Calculated properties

Compound & Symmetry & System & Method & Remark & Result \\
\hline
BiSbS3 & - & two-dimensional crystal, ΔL/L0 = +1.5% along the in-plane direction orthogonal to a shortest lattice vector, other dimensions clamped & PET-OMat-S (machine-learned potential) & - & total energy per atom referenced to zero strain 1.227 meV per atom; uniaxial stress as force per unit width (positive for tension) 0.947 N/m \\
Mg2SnSiO6 & R3 & +2.25% biaxial strain in the (10-10) plane, other dimensions held & PBE & - & total energy per atom referenced to zero strain 10.40 meV per atom; mean biaxial stress (tension positive) 7.159 GPa \\
silicon dioxide & Pna21 & uniaxial [001] strain of +3% & Tersoff (force field) & - & total energy per atom referenced to zero strain 4.189 meV per atom; axial stress under uniaxial loading (tensile positive) 2.927 GPa \\
HfWO5 & Pm & uniaxial [001] strain of +2.4% & PET-OMAD-S (machine-learned potential) & - & total energy per atom referenced to zero strain 1.739 meV per atom; axial stress under uniaxial loading (tensile positive) 1.746 GPa \\
ordered In0.5Ga0.5Se0.5Te0.5 & P-3m1 & under biaxial strain of +2% in the (0001) plane, other dimensions fixed & MACE-MPA-0+D3(BJ) (machine-learned potential) & - & total energy per atom referenced to zero strain 4.983 meV per atom; mean biaxial stress (tension positive) 1.301 GPa \\
FeNiB2 & Pmn21 & (001) in-plane biaxial strain of -1.2% & PET-MAD-S 1.6 (machine-learned potential) & - & total energy per atom referenced to zero strain 3.157 meV per atom; mean biaxial stress (tension positive) -5.479 GPa \\
ordered HfS0.25Se1.75 & P3m1 & (0001) in-plane biaxial strain of -1% & rev-vdW-DF2 & - & total energy per atom referenced to zero strain 2.328 meV per atom; mean biaxial stress (tension positive) -1.458 GPa \\
chromium sulfur bromide & - & two-dimensional crystal, in-plane uniaxial ε = +2.4%, ⊥ shortest lattice translation & PET-OMat-S (machine-learned potential) & - & total energy per atom referenced to zero strain 4.590 meV per atom; uniaxial stress as force per unit width (positive for tension) 2.083 N/m \\
gallium(II) sulfide & R-3m & -3% axial strain along [1-100] at fixed cross-section & r2SCAN & doubtful: it includes the strain energy of another functional's geometry & total energy per atom referenced to zero strain 9.075 meV per atom \\
SnSi3 & Pmn21 & +3.6% shear strain between [010] and [100] & PET-MAD-S 1.6 (machine-learned potential) & - & total energy per atom referenced to zero strain 2.872 meV per atom; stress in shear 1.116 GPa \\
Mg3Al2O6 & R3m & under biaxial strain of +1.6% in the (0001) plane, other dimensions fixed & PET-MAD-S 1.6 (machine-learned potential) & - & total energy per atom referenced to zero strain 6.371 meV per atom; mean biaxial stress (tension positive) 5.885 GPa \\
tungsten & Im-3m & (001) in-plane biaxial strain of -2% & PET-OMat-S (machine-learned potential) & - & total energy per atom referenced to zero strain 22.27 meV per atom; mean biaxial stress (tension positive) -11.20 GPa \\
SnGeSSe & Pmc21 & +0.5% uniaxial strain along [001] & LDA & - & total energy per atom referenced to zero strain 0.122 meV per atom; axial stress under uniaxial loading (tensile positive) 0.351 GPa \\
InGa2As3 & I-4m2 & (001) in-plane biaxial strain of -1.2% & PBE & - & total energy per atom referenced to zero strain 2.369 meV per atom; mean biaxial stress (tension positive) -1.162 GPa \\
Nb4AlTe8 & F-43m & (111) in-plane biaxial strain of +1.5% & PET-OMAD-S (machine-learned potential) & - & total energy per atom referenced to zero strain 3.352 meV per atom; mean biaxial stress (tension positive) 1.368 GPa \\
CrMnV2O8 & C2/m & (001) in-plane biaxial strain of -0.5% & MACE-MPA-0 (machine-learned potential) & - & total energy per atom referenced to zero strain 0.374 meV per atom; mean biaxial stress (tension positive) -0.934 GPa \\
ordered Ga0.5Al0.5P0.5Sb0.5 & Pmm2 & (010) in-plane biaxial strain of -2% & PBEsol & - & total energy per atom referenced to zero strain 8.364 meV per atom; mean biaxial stress (tension positive) -2.793 GPa \\
CuAu-ordered copper indium sulfide & P-4m2 & uniaxial [100] strain of -2% & PBEsol & - & total energy per atom referenced to zero strain 2.196 meV per atom; axial stress under uniaxial loading (tensile positive) -1.620 GPa \\
lead hafnate & R3m & (0001) in-plane biaxial strain of -1% & PBE & - & total energy per atom referenced to zero strain 2.716 meV per atom; mean biaxial stress (tension positive) -2.800 GPa \\
ordered Ge0.75Si0.25 & C2/m & (100) in-plane biaxial strain of -1.6% & Tersoff (force field) & - & total energy per atom referenced to zero strain 6.951 meV per atom; mean biaxial stress (tension positive) -3.244 GPa \\
Ga3Al3As5Sb & P3m1 & under biaxial strain of +2% in the (0001) plane, other dimensions fixed & PBEsol & - & total energy per atom referenced to zero strain 9.387 meV per atom; mean biaxial stress (tension positive) 3.031 GPa \\
Mo2S2SeTe & P3m1 & +2% uniaxial strain along [0001], other dimensions held & PBE+D2 & - & total energy per atom referenced to zero strain 1.456 meV per atom; axial stress under uniaxial loading (tensile positive) 1.057 GPa \\
WTiNb2O8 & Pm & uniaxial [001] strain of +0.5% & PET-OMat-S (machine-learned potential) & - & total energy per atom referenced to zero strain 0.122 meV per atom; axial stress under uniaxial loading (tensile positive) 0.659 GPa \\
Li4PCl & R-3m & (0001) in-plane biaxial strain of -1% & PBEsol & - & total energy per atom referenced to zero strain 1.057 meV per atom; mean biaxial stress (tension positive) -0.814 GPa \\